- LaPdGa5 (P4/mmm): DFT-r2SCAN principal EFG component V_zz at the Pd site -1.37 ×10²¹ V/m², quadrupole asymmetry parameter for palladium 0.00, Pd quadrupolar coupling constant C_Q (absolute value) 21.9 MHz, highest NQR transition frequency for Pd 6.58 MHz
- Cu14AuZn (Amm2): DFT-r2SCAN principal EFG component V_zz at the Zn site -2.06 ×10²¹ V/m², quadrupole asymmetry parameter for zinc 0.39, Zn quadrupolar coupling constant C_Q (absolute value) 6.09 MHz, highest NQR transition frequency for Zn 1.77 MHz
- Mg2Pd2In (Immm): DFT-r2SCAN principal EFG component V_zz at the Mg site -1.03 ×10²¹ V/m², quadrupole asymmetry parameter for magnesium 0.67, Mg quadrupolar coupling constant C_Q (absolute value) 4.96 MHz, highest NQR transition frequency for Mg 1.39 MHz, principal EFG component V_zz at the Pd site -8.79 ×10²¹ V/m², quadrupole asymmetry parameter for palladium 0.94
- CsErZnTe3 (Cmcm): r2SCAN+rVV10 principal EFG component V_zz at the Cs site 3.95 ×10²¹ V/m², quadrupole asymmetry parameter for cesium 0.35, Cs quadrupolar coupling constant C_Q (absolute value) 0.328 MHz, highest NQR transition frequency for Cs 0.069 MHz, principal EFG component V_zz at the Zn site -2.62 ×10²¹ V/m², quadrupole asymmetry parameter for zinc 0.57
- Sc2S3 (R-3c): DFT-r2SCAN principal EFG component V_zz at the Sc site -0.078 ×10²¹ V/m², quadrupole asymmetry parameter for scandium 0.00, Sc quadrupolar coupling constant C_Q (absolute value) 0.418 MHz, highest NQR transition frequency for Sc 0.089 MHz, principal EFG component V_zz at the S site -3.08 ×10²¹ V/m², quadrupole asymmetry parameter for sulfur 0.16
- Fe2RhPt (P4/mmm): DFT-r2SCAN principal EFG component V_zz at the Fe site -0.67 ×10²¹ V/m², quadrupole asymmetry parameter for iron 0.00, principal EFG component V_zz at the Rh site 2.33 ×10²¹ V/m², quadrupole asymmetry parameter for rhodium 0.00
- Sr2PdCu3As4 (P-4m2): DFT-r2SCAN principal EFG component V_zz at the Sr site -0.66 ×10²¹ V/m², quadrupole asymmetry parameter for strontium 0.05, Sr quadrupolar coupling constant C_Q (absolute value) 4.87 MHz, highest NQR transition frequency for Sr 0.811 MHz
- La2Ni4CuSn3 (P-4m2): DFT-r2SCAN principal EFG component V_zz at the La site -3.17 ×10²¹ V/m², quadrupole asymmetry parameter for lanthanum 0.01, La quadrupolar coupling constant C_Q (absolute value) 15.8 MHz, highest NQR transition frequency for La 3.38 MHz, principal EFG component V_zz at the Cu site 3.38 ×10²¹ V/m², quadrupole asymmetry parameter for copper 0.00
- V12FeAl3 (Pmmm): DFT-r2SCAN principal EFG component V_zz at the Fe site 0.32 ×10²¹ V/m², quadrupole asymmetry parameter for iron 0.78
- La2Rh3Ge (R-3m): DFT-r2SCAN principal EFG component V_zz at the La site 10.0 ×10²¹ V/m², quadrupole asymmetry parameter for lanthanum 0.00, La quadrupolar coupling constant C_Q (absolute value) 49.9 MHz, highest NQR transition frequency for La 10.7 MHz, principal EFG component V_zz at the Rh site 9.67 ×10²¹ V/m², quadrupole asymmetry parameter for rhodium 0.49
- RaZn2P2 (I4/mmm): DFT-r2SCAN principal EFG component V_zz at the Ra site -8.23 ×10²¹ V/m², quadrupole asymmetry parameter for radium 0.00, principal EFG component V_zz at the Zn site -0.21 ×10²¹ V/m², quadrupole asymmetry parameter for zinc 0.00, Zn quadrupolar coupling constant C_Q (absolute value) 0.609 MHz, highest NQR transition frequency for Zn 0.183 MHz
- KNaTlCl3 (P2_1/m): r2SCAN+rVV10 principal EFG component V_zz at the K site 0.53 ×10²¹ V/m², quadrupole asymmetry parameter for potassium 0.55, K quadrupolar coupling constant C_Q (absolute value) 0.774 MHz, highest NQR transition frequency for K 0.406 MHz, principal EFG component V_zz at the Na site 0.87 ×10²¹ V/m², quadrupole asymmetry parameter for sodium 0.81
- ordered Hf0.5Ti0.5Pt3 (P4/mmm): DFT-r2SCAN principal EFG component V_zz at the Ti site 0.06 ×10²¹ V/m², quadrupole asymmetry parameter for titanium 0.00, Ti quadrupolar coupling constant C_Q (absolute value) 0.339 MHz, highest NQR transition frequency for Ti 0.073 MHz
- Ti3Ta2Ge3 (P6_3/mcm): DFT-r2SCAN principal EFG component V_zz at the Ti site -3.65 ×10²¹ V/m², quadrupole asymmetry parameter for titanium 0.06, Ti quadrupolar coupling constant C_Q (absolute value) 21.8 MHz, highest NQR transition frequency for Ti 4.67 MHz, principal EFG component V_zz at the Ta site -16.2 ×10²¹ V/m², quadrupole asymmetry parameter for tantalum 0.00
- CoTiF6 (R-3): r2SCAN+U principal EFG component V_zz at the Co site 9.03 ×10²¹ V/m², quadrupole asymmetry parameter for cobalt 0.00, Co quadrupolar coupling constant C_Q (absolute value) 91.7 MHz, highest NQR transition frequency for Co 19.7 MHz, principal EFG component V_zz at the Ti site -0.26 ×10²¹ V/m², quadrupole asymmetry parameter for titanium 0.03
- LaIrGa (P-62m): DFT-r2SCAN principal EFG component V_zz at the La site 9.85 ×10²¹ V/m², quadrupole asymmetry parameter for lanthanum 0.77, La quadrupolar coupling constant C_Q (absolute value) 49.1 MHz, highest NQR transition frequency for La 9.85 MHz, principal EFG component V_zz at the Ga site -5.71 ×10²¹ V/m², quadrupole asymmetry parameter for gallium 0.86
- Sc3S (Cmcm): DFT-r2SCAN principal EFG component V_zz at the S site -2.40 ×10²¹ V/m², quadrupole asymmetry parameter for sulfur 0.27, S quadrupolar coupling constant C_Q (absolute value) 4.02 MHz, highest NQR transition frequency for S 2.04 MHz
- Nb3SnB2 (P63/mmc): DFT-r2SCAN principal EFG component V_zz at the Sn site -26.8 ×10²¹ V/m², quadrupole asymmetry parameter for tin 0.00, principal EFG component V_zz at the B site 0.11 ×10²¹ V/m², quadrupole asymmetry parameter for boron 0.00, B quadrupolar coupling constant C_Q (absolute value) 0.111 MHz, highest NQR transition frequency for B 0.056 MHz
- Tl2PdF8 (C2/m): DFT-r2SCAN principal EFG component V_zz at the Tl site -17.4 ×10²¹ V/m², quadrupole asymmetry parameter for thallium 0.49
- K4BaSi3O9 (Ama2): DFT-r2SCAN principal EFG component V_zz at the Ba site -7.37 ×10²¹ V/m², quadrupole asymmetry parameter for barium 0.19, Ba quadrupolar coupling constant C_Q (absolute value) 42.1 MHz, highest NQR transition frequency for Ba 21.2 MHz
- Gd(TeO3)F (P21/m): DFT-r2SCAN principal EFG component V_zz at the F site 3.13 ×10²¹ V/m², quadrupole asymmetry parameter for fluorine 0.41
- Ti5Ni2Ge (I4/mcm): DFT-r2SCAN principal EFG component V_zz at the Ni site 7.93 ×10²¹ V/m², quadrupole asymmetry parameter for nickel 0.18, Ni quadrupolar coupling constant C_Q (absolute value) 31.1 MHz, highest NQR transition frequency for Ni 15.6 MHz, principal EFG component V_zz at the Ge site 7.08 ×10²¹ V/m², quadrupole asymmetry parameter for germanium 0.00
- GdYO2 (R-3m): DFT-r2SCAN principal EFG component V_zz at the O site -2.22 ×10²¹ V/m², quadrupole asymmetry parameter for oxygen 0.04, O quadrupolar coupling constant C_Q (absolute value) 1.37 MHz, highest NQR transition frequency for O 0.411 MHz
- Fe2(HPO3)3 (P63/m): r2SCAN+U principal EFG component V_zz at the Fe site 0.85 ×10²¹ V/m², quadrupole asymmetry parameter for iron 0.00, principal EFG component V_zz at the H site 1.77 ×10²¹ V/m², quadrupole asymmetry parameter for hydrogen 0.01, H quadrupolar coupling constant C_Q (absolute value) 0.123 MHz, highest NQR transition frequency for H 0.092 MHz
- C16H15CdClN2O2S (P-1): r2SCAN+rVV10 principal EFG component V_zz at the Cl site -6.37 ×10²¹ V/m², quadrupole asymmetry parameter for chlorine 0.81, Cl quadrupolar coupling constant C_Q (absolute value) 12.6 MHz, highest NQR transition frequency for Cl 6.94 MHz
- BaSm2S4 (Pnma): r2SCAN+rVV10 principal EFG component V_zz at the Ba site -2.56 ×10²¹ V/m², quadrupole asymmetry parameter for barium 0.52, Ba quadrupolar coupling constant C_Q (absolute value) 14.6 MHz, highest NQR transition frequency for Ba 7.62 MHz
- RbNa5Te3 (Cmcm): r2SCAN+rVV10 principal EFG component V_zz at the Rb site 3.81 ×10²¹ V/m², quadrupole asymmetry parameter for rubidium 0.27, Rb quadrupolar coupling constant C_Q (absolute value) 12.3 MHz, highest NQR transition frequency for Rb 6.22 MHz
- LaNiPdAl (R3m): DFT-r2SCAN principal EFG component V_zz at the La site -12.0 ×10²¹ V/m², quadrupole asymmetry parameter for lanthanum 0.00, La quadrupolar coupling constant C_Q (absolute value) 59.7 MHz, highest NQR transition frequency for La 12.8 MHz, principal EFG component V_zz at the Ni site 3.86 ×10²¹ V/m², quadrupole asymmetry parameter for nickel 0.00
- ordered NaMg0.5Zn0.5Bi (Ibam): r2SCAN+rVV10 principal EFG component V_zz at the Bi site -17.9 ×10²¹ V/m², quadrupole asymmetry parameter for bismuth 0.68, Bi quadrupolar coupling constant C_Q (absolute value) 183 MHz, highest NQR transition frequency for Bi 29.4 MHz
- K2MnGeTe4 (I-42m): r2SCAN+rVV10 principal EFG component V_zz at the K site 1.83 ×10²¹ V/m², quadrupole asymmetry parameter for potassium 0.25, K quadrupolar coupling constant C_Q (absolute value) 2.66 MHz, highest NQR transition frequency for K 1.35 MHz, principal EFG component V_zz at the Mn site -1.79 ×10²¹ V/m², quadrupole asymmetry parameter for manganese 0.00
- Y4ZrAl5 (P4/mmm): DFT-r2SCAN principal EFG component V_zz at the Zr site 4.71 ×10²¹ V/m², quadrupole asymmetry parameter for zirconium 0.00, Zr quadrupolar coupling constant C_Q (absolute value) 20.1 MHz, highest NQR transition frequency for Zr 6.02 MHz
- TaRhIr2 (P4/mmm): DFT-r2SCAN principal EFG component V_zz at the Ta site -3.13 ×10²¹ V/m², quadrupole asymmetry parameter for tantalum 0.00, Ta quadrupolar coupling constant C_Q (absolute value) 240 MHz, highest NQR transition frequency for Ta 51.5 MHz, principal EFG component V_zz at the Rh site -1.30 ×10²¹ V/m², quadrupole asymmetry parameter for rhodium 0.00